Within DFT (PBEsol), UPt4B (P6/mmm) (+1% isotropic strain within the (11-20) plane) is found to have a net magnetization of 0.35 Bohr magnetons per atom.